First-principles data

r2SCAN predicts that orthorhombic Co3Zn5 (Fmmm, no. 69) has a PDOS(E_F) of cobalt 3d orbitals per eV per atom of Co of 0.80 and a PDOS(E_F) of zinc 3d orbitals per eV per atom of Zn of 0.008.
r2SCAN predicts that Heusler CuAuZn2 (Fm-3m) has a PDOS(E_F) of copper 3d orbitals per eV per atom of Cu of 0.064, a PDOS(E_F) of gold 5d orbitals per eV per atom of Au of 0.055 and a PDOS(E_F) of zinc 3d orbitals per eV per atom of Zn of 0.005.
r2SCAN gives tetragonal LaNi2SnSb (P4/nmm, no. 129) a PDOS(E_F) of lanthanum 5d orbitals per eV per atom of La of 0.74, a PDOS(E_F) of lanthanum 4f orbitals per eV per atom of La of 0.11, a PDOS(E_F) of nickel 3d orbitals per eV per atom of Ni of 0.72, a PDOS(E_F) of tin 5s orbitals per eV per atom of Sn of 0.041, a PDOS(E_F) of tin 5p orbitals per eV per atom of Sn of 0.48 and a PDOS(E_F) of antimony 5s orbitals per eV per atom of Sb of 0.095.
r2SCAN gives Mg5MnRh6 (Cmmm) a PDOS(E_F) of manganese 3d orbitals per eV per atom of Mn of 0.43 and a PDOS(E_F) of rhodium 4d orbitals per eV per atom of Rh of 0.59.
r2SCAN predicts that tetragonal La2MgAg3Al4 (P-4m2, no. 115) has a PDOS(E_F) of lanthanum 5d orbitals per eV per atom of La of 1.02, a PDOS(E_F) of lanthanum 4f orbitals per eV per atom of La of 0.080, a PDOS(E_F) of silver 4d orbitals per eV per atom of Ag of 0.073 and a PDOS(E_F) of aluminum 3p orbitals per eV per atom of Al of 0.53.
r2SCAN predicts that rhombohedral Y4RhCu2Zn (R-3m, no. 166) has a PDOS(E_F) of yttrium 4d orbitals per eV per atom of Y of 0.74, a PDOS(E_F) of rhodium 4d orbitals per eV per atom of Rh of 0.29, a PDOS(E_F) of copper 3d orbitals per eV per atom of Cu of 0.11 and a PDOS(E_F) of zinc 3d orbitals per eV per atom of Zn of 0.014.
r2SCAN gives cubic MoN (Pm-3m, no. 221) a PDOS(E_F) of molybdenum 4d orbitals per eV per atom of Mo of 0.66 and a PDOS(E_F) of nitrogen 2p orbitals per eV per atom of N of 0.064.
r2SCAN predicts that hexagonal La6CuIn2 (P-62m, no. 189) has a PDOS(E_F) of lanthanum 5d orbitals per eV per atom of La of 0.89, a PDOS(E_F) of lanthanum 4f orbitals per eV per atom of La of 0.11, a PDOS(E_F) of copper 3d orbitals per eV per atom of Cu of 0.070, a PDOS(E_F) of indium 5s orbitals per eV per atom of In of 0.044 and a PDOS(E_F) of indium 5p orbitals per eV per atom of In of 0.59.
r²SCAN+U+rVV10 gives monoclinic FrFe2Cl8 (C2/m, no. 12) a PDOS(E_F) of iron 3d orbitals per eV per atom of Fe of 0.058 and a PDOS(E_F) of chlorine 3p orbitals per eV per atom of Cl of 0.18.
r2SCAN gives monoclinic Mg4SnBi (C2/c, no. 15) a PDOS(E_F) of tin 5s orbitals per eV per atom of Sn of 0.029, a PDOS(E_F) of tin 5p orbitals per eV per atom of Sn of 0.19, a PDOS(E_F) of bismuth 6s orbitals per eV per atom of Bi of 0.027 and a PDOS(E_F) of bismuth 6p orbitals per eV per atom of Bi of 0.13.
r2SCAN predicts that ScNiBN (P4/nmm) has a PDOS(E_F) of scandium 3d orbitals per eV per atom of Sc of 0.43, a PDOS(E_F) of nickel 3d orbitals per eV per atom of Ni of 0.51, a PDOS(E_F) of boron 2p orbitals per eV per atom of B of 0.23 and a PDOS(E_F) of nitrogen 2p orbitals per eV per atom of N of 0.11.
r2SCAN gives orthorhombic NiPdTe3 (Cmc2_1, no. 36) a PDOS(E_F) of nickel 3d orbitals per eV per atom of Ni of 0.65, a PDOS(E_F) of palladium 4d orbitals per eV per atom of Pd of 0.32, a PDOS(E_F) of tellurium 5s orbitals per eV per atom of Te of 0.034 and a PDOS(E_F) of tellurium 5p orbitals per eV per atom of Te of 0.47.
r2SCAN gives orthorhombic La2Au3Si (Fmmm, no. 69) a PDOS(E_F) of lanthanum 5d orbitals per eV per atom of La of 0.88, a PDOS(E_F) of lanthanum 4f orbitals per eV per atom of La of 0.11, a PDOS(E_F) of gold 5d orbitals per eV per atom of Au of 0.069 and a PDOS(E_F) of silicon 3p orbitals per eV per atom of Si of 0.45.
r2SCAN gives Y3Pd2Au (P21/m) a PDOS(E_F) of yttrium 4d orbitals per eV per atom of Y of 0.85, a PDOS(E_F) of palladium 4d orbitals per eV per atom of Pd of 0.11 and a PDOS(E_F) of gold 5d orbitals per eV per atom of Au of 0.048.
r²SCAN+rVV10 predicts that monoclinic La6GeSb2Te3 (C2/m, no. 12) has a PDOS(E_F) of lanthanum 5d orbitals per eV per atom of La of 0.58, a PDOS(E_F) of lanthanum 4f orbitals per eV per atom of La of 0.083, a PDOS(E_F) of germanium 4s orbitals per eV per atom of Ge of 0.001, a PDOS(E_F) of germanium 4p orbitals per eV per atom of Ge of 0.10, a PDOS(E_F) of antimony 5s orbitals per eV per atom of Sb of 0.002 and a PDOS(E_F) of antimony 5p orbitals per eV per atom of Sb of 0.078.
r2SCAN predicts that monoclinic ScZrTi2N4 (P2/m, no. 10) has a PDOS(E_F) of scandium 3d orbitals per eV per atom of Sc of 0.26, a PDOS(E_F) of zirconium 4d orbitals per eV per atom of Zr of 0.40, a PDOS(E_F) of titanium 3d orbitals per eV per atom of Ti of 0.94 and a PDOS(E_F) of nitrogen 2p orbitals per eV per atom of N of 0.097.
r2SCAN gives tetragonal ScNi2Si2 (I4/mmm, no. 139) a PDOS(E_F) of scandium 3d orbitals per eV per atom of Sc of 0.87, a PDOS(E_F) of nickel 3d orbitals per eV per atom of Ni of 0.78 and a PDOS(E_F) of silicon 3p orbitals per eV per atom of Si of 0.34.
r²SCAN+rVV10 gives orthorhombic Ca11ZnSb9 (Iba2, no. 45) a PDOS(E_F) of calcium 3d orbitals per eV per atom of Ca of 0.086, a PDOS(E_F) of zinc 3d orbitals per eV per atom of Zn of 0.012, a PDOS(E_F) of antimony 5s orbitals per eV per atom of Sb of 0.011 and a PDOS(E_F) of antimony 5p orbitals per eV per atom of Sb of 0.34.
r²SCAN+rVV10 gives trigonal Pt2IrTe6 (P-31m, no. 162) a PDOS(E_F) of platinum 5d orbitals per eV per atom of Pt of 0.077, a PDOS(E_F) of iridium 5d orbitals per eV per atom of Ir of 0.12, a PDOS(E_F) of tellurium 5s orbitals per eV per atom of Te of 0.008 and a PDOS(E_F) of tellurium 5p orbitals per eV per atom of Te of 0.19.
r2SCAN predicts that rhombohedral Ba2CuAu6Ge (R-3m, no. 166) has a PDOS(E_F) of barium 5d orbitals per eV per atom of Ba of 0.57, a PDOS(E_F) of copper 3d orbitals per eV per atom of Cu of 0.14, a PDOS(E_F) of gold 5d orbitals per eV per atom of Au of 0.077, a PDOS(E_F) of germanium 4s orbitals per eV per atom of Ge of 0.13 and a PDOS(E_F) of germanium 4p orbitals per eV per atom of Ge of 0.38.
r2SCAN predicts that Sr3Zn2Ga3 (Cmcm) has a PDOS(E_F) of strontium 4d orbitals per eV per atom of Sr of 0.55, a PDOS(E_F) of zinc 3d orbitals per eV per atom of Zn of 0.013, a PDOS(E_F) of gallium 4s orbitals per eV per atom of Ga of 0.026 and a PDOS(E_F) of gallium 4p orbitals per eV per atom of Ga of 0.86.
r2SCAN gives rhombohedral Sc4Ru2PdSn (R-3m, no. 166) a PDOS(E_F) of scandium 3d orbitals per eV per atom of Sc of 0.32, a PDOS(E_F) of ruthenium 4d orbitals per eV per atom of Ru of 0.72, a PDOS(E_F) of palladium 4d orbitals per eV per atom of Pd of 0.34, a PDOS(E_F) of tin 5s orbitals per eV per atom of Sn of 0.097 and a PDOS(E_F) of tin 5p orbitals per eV per atom of Sn of 0.32.
r2SCAN gives monoclinic MgPd4Ga2 (Cc, no. 9) a PDOS(E_F) of palladium 4d orbitals per eV per atom of Pd of 0.18, a PDOS(E_F) of gallium 4s orbitals per eV per atom of Ga of 0.068 and a PDOS(E_F) of gallium 4p orbitals per eV per atom of Ga of 0.36.
r2SCAN gives orthorhombic Ag2Nb3TeS6 (Amm2, no. 38) a PDOS(E_F) of silver 4d orbitals per eV per atom of Ag of 0.043, a PDOS(E_F) of niobium 4d orbitals per eV per atom of Nb of 0.88, a PDOS(E_F) of tellurium 5s orbitals per eV per atom of Te of 0.045, a PDOS(E_F) of tellurium 5p orbitals per eV per atom of Te of 0.23 and a PDOS(E_F) of sulfur 3p orbitals per eV per atom of S of 0.11.
r2SCAN predicts that Ca3Cu3Ga8 (Immm) has a PDOS(E_F) of calcium 3d orbitals per eV per atom of Ca of 0.27, a PDOS(E_F) of copper 3d orbitals per eV per atom of Cu of 0.074, a PDOS(E_F) of gallium 4s orbitals per eV per atom of Ga of 0.037 and a PDOS(E_F) of gallium 4p orbitals per eV per atom of Ga of 0.23.
r²SCAN+rVV10 predicts that cubic Ba4As3 (I-43d, no. 220) has a PDOS(E_F) of barium 5d orbitals per eV per atom of Ba of 0.34, a PDOS(E_F) of arsenic 4s orbitals per eV per atom of As of 0.009 and a PDOS(E_F) of arsenic 4p orbitals per eV per atom of As of 2.12.
r2SCAN predicts that tetragonal MgTa4Ru5 (P4/mmm, no. 123) has a PDOS(E_F) of tantalum 5d orbitals per eV per atom of Ta of 0.68 and a PDOS(E_F) of ruthenium 4d orbitals per eV per atom of Ru of 0.54.
r2SCAN predicts that tetragonal Pt (I4/mmm, no. 139) has a PDOS(E_F) of platinum 5d orbitals per eV per atom of Pt of 1.00.
r2SCAN gives Sr2MgRh3Zn4 (P-4m2) a PDOS(E_F) of strontium 4d orbitals per eV per atom of Sr of 0.41, a PDOS(E_F) of rhodium 4d orbitals per eV per atom of Rh of 0.45 and a PDOS(E_F) of zinc 3d orbitals per eV per atom of Zn of 0.011.
r2SCAN predicts that hexagonal Cu6AuSn (P-6m2, no. 187) has a PDOS(E_F) of copper 3d orbitals per eV per atom of Cu of 0.099, a PDOS(E_F) of gold 5d orbitals per eV per atom of Au of 0.081, a PDOS(E_F) of tin 5s orbitals per eV per atom of Sn of 0.073 and a PDOS(E_F) of tin 5p orbitals per eV per atom of Sn of 0.46.
r2SCAN predicts that cubic VAl10 (Fd-3m, no. 227) has a PDOS(E_F) of vanadium 3d orbitals per eV per atom of V of 1.00 and a PDOS(E_F) of aluminum 3p orbitals per eV per atom of Al of 0.23.
r2SCAN predicts that orthorhombic CoCu2 (Cmcm, no. 63) has a PDOS(E_F) of cobalt 3d orbitals per eV per atom of Co of 0.74 and a PDOS(E_F) of copper 3d orbitals per eV per atom of Cu of 0.11.